DFT results

IrSn (Pm-3m) by GGA-PBEsol => density of states within about 0.4 eV of the Fermi level 0.874 states/eV per atom, energy relative to the Cmcm structure 300.2 meV/atom